| compound | system | functional | result | measured |
|---|---|---|---|---|
| SnMoSe4 | Te substitutional on Se (next to 2 Mo and 1 Sn) in a sheet, on 1 of 24 sublattice sites | HSE06 | calculated energy of the lowest unoccupied state relative to the highest occupied state 0.000 eV | - |
| pyrochlore indium germanate | - | HSE06 | calculated width of the largest electronic gap close to E_F 3.128 eV; calculated energy of the lowest unoccupied state relative to the highest occupied state 3.128 eV | In2Ge2O7 (C2/m): band gap 4.43 eV |